r2SCAN predicts that K2RbErI6 in R3 has a lowest q = 0 optical phonon frequency ν_opt (minus sign if imaginary) of 27.36 cm-1.
PBEsol gives monoclinic N6PVZn4 in Cm a mh* (harmonic average over directions) of 0.908 mₑ, a Voigt–Reuss–Hill shear modulus of 78.19 GPa, a Young's modulus (Voigt–Reuss–Hill average) of 204.8 GPa, a Poisson's ratio νH in the Hill approximation of 0.310 and a vL (polycrystal) of 7.216 km s⁻¹.
PBEsol+D3(BJ) gives monoclinic ordered GaTeBr0.5I0.5 in Cm (remark: doubtful: it includes the strain energy of another functional's geometry) an E_form of -0.52 eV/atom.
r2SCAN predicts that monoclinic CoMo6W in C2/m (remark: not the ground state) has a D_calc of 11.16 g/cm^3, a mean nearest-neighbor separation of 2.684 angstrom, an a of 5.400 angstrom, a b-axis length of 8.830 angstrom, a cell length c of 5.415 angstrom and a conventional unit cell angle β of 109.4 degrees.
PBEsol predicts that trigonal Mg2P2Sr in P-3m1 has a cell volume per atom of 22.7 Å³ per atom.
PBEsol predicts that tetragonal C3Ti2V2 in I4/mmm has a C33 of 507.2 GPa, a C44 of 123.2 GPa, a Poisson's ratio νH in the Hill approximation of 0.257, a vL (polycrystal) of 9.124 km s⁻¹, a polycrystalline transverse sound velocity of 5.220 km s⁻¹ and a ΘD (elastic) of 790.0 K.
WC gives monoclinic ClInLa2S4 in C2/m an E_form of -1.78 eV/atom.
r2SCAN predicts that tetragonal ordered Hg0.5Zn0.5SnSb2 in I-4 (applied [110]–[001] shear of +1.5%) (remark: without LO-TO splitting) has a top zone-centre optical mode of 187 cm-1.
PBEsol gives rhombohedral PdPt in R-3m a lowest q = 0 optical phonon frequency ν_opt (minus sign if imaginary) of 59.24 cm-1.
HSE06 gives cubic N2PTl in Fd-3m (cell parameters taken from CsPN2) a mean nearest-neighbor separation of 2.020 angstrom and a ⟨d⟩ from the Tl site to its 20 NNs of 3.204 angstrom.
MS-PBEl predicts that triclinic As2Se4Sr in P1 has a mh* (harmonic average over directions) of 1.011 mₑ.
LDA predicts that KMg4Sb3 in R-3m (remark: without LO-TO splitting) has a top zone-centre optical mode of 308 cm-1.
PBEsol predicts that AlB2-type B2Zr (under biaxial strain of +0.5% in the (10-10) plane) (remark: without LO-TO splitting) has a top zone-centre optical mode of 789 cm-1.
PBEsol predicts that AgInSO5 in C2/c has a lowest q = 0 optical phonon frequency ν_opt (minus sign if imaginary) of -47.72 cm-1, a mean clamped-ion dielectric constant of 3.630 and a n_avg (long-wavelength limit, mean over directions) of 1.905.
HSE06 gives Ti2WC2 in R3m a cell volume per atom of 11.4 Å³ per atom.
PBEsol gives tetragonal Cd2FN in I4_1/amd (remark: doubtful: the cell is unstable against strain in DFT) a C11 of 34.44 GPa, a C12 of 265.3 GPa, a C13 of 72.09 GPa, a C33 of 65.11 GPa and a C44 of 27.70 GPa.